Simulation summary

Crystal & Space group & Case & Method & Remark & Result & measured \\
\hline
PdSbO4 & P21212 & (011) slab & the study of adsorption in BEEF-vdW (on RPBE's structures) & - & BEEF-vdW uncertainty in the adsorption energy of OH 0.14 eV; BEEF-vdW uncertainty in the adsorption energy of OOH 0.31 eV; spread of the binding energy difference between adsorbed OH and OOH across the BEEF-vdW ensemble 0.21 eV & - \\
Ti8SnO & C2221 & (331) slab & PBEsol & - & specific surface energy 1.94 J m-2 & - \\
Ni4GeO6 & P-3m1 & - & r²SCAN+U & - & atomic volume 9.8 Å^3/atom & - \\
Sr2YCu3O7 & Pmmm & V_O^{0} defect, O-rich conditions & r2SCAN & - & E_f 1.64 eV & - \\
BaCu2Si2 & I4/mmm & - & r2SCAN & - & formation energy per atom -0.26 eV atom⁻¹ & - \\
Cd2ZnTeSe2 & P3m1 & - & HSE06 & - & theoretical bandgap 1.51 eV & - \\
MgSb6 & C2/m & - & r²SCAN+rVV10 & - & atomic volume 36.2 Å^3/atom & - \\
Ti5Rh8Ga3 & Cm & - & r2SCAN & the magnetic order is undecided & net spin moment 0.00 Bohr magnetons per atom & - \\
NiO(OH)2 & P212121 & - & r²SCAN+U & - & atomic volume 8.2 Å^3/atom & - \\
Ag2BiCu4O8 & C2/m & - & r2SCAN & - & G-modulus 30 GPa; modulus of elasticity 82 GPa & - \\
orthorhombic Ba2TiO4 & Pnma & - & HSE06 & - & net spin moment 0.00 Bohr magnetons per atom & - \\
KTl3Cr2V2Cl10F2 & P1 & (110) slab & r2SCAN & - & specific surface energy 0.11 J m-2 & - \\
Ir2Ga & Pm & - & r2SCAN & - & bulk modulus K 282 GPa & - \\
SrCaNCl & P21/m & - & r²SCAN+rVV10 & - & net spin moment 0.00 Bohr magnetons per atom & - \\
AmN & Fm-3m & - & r2SCAN & - & G-modulus 86 GPa; modulus of elasticity 217 GPa & - \\
Hf15MoGe16 & Cm & - & r2SCAN & - & bulk modulus K 138 GPa & - \\
CaLaRu2Ge2 & Pmma & - & r2SCAN & - & atomic volume 21.5 Å^3/atom & - \\
Mn3Ga2C & P4132 & - & r2SCAN & - & atomic volume 11.8 Å^3/atom & - \\
NaLiCaI4 & Pnma & - & r2SCAN & - & theoretical bandgap 4.48 eV & - \\
trigonal Se & P3121 & (10-10) surface & r²SCAN+rVV10 & - & specific surface energy 0.19 J m-2 & Se (P3121): mean surface energy = 0.291 J/m² (sessile drop) \\
AgAsO3 & P6322 & - & HSE06 & - & theoretical bandgap 2.16 eV & - \\
Ce3HfO8 & C2/c & ion: Cu, by: interstitial, directions: 1 & r²SCAN (on a learned potential's structures, which DFT didn't relax again where its forces were small, with any size correction from that potential's own relaxations) & - & Em (Cu_i, lowest-barrier path) 0.92 eV & - \\
DyGaO3 & P63cm & - & r2SCAN & - & theoretical density 7.59 g/cm3; ΔE vs. competing phases 39 meV atom⁻¹ & - \\
SiSe2 & Fdd2 & - & r²SCAN+D4 & - & formation energy per atom -0.50 eV atom⁻¹ & SiSe2 (phase not stated): formation enthalpy = -177.6 kJ/mol, or -0.6136 eV/atom (single crystal, 298.15 K, fluorine combustion calorimetry) \\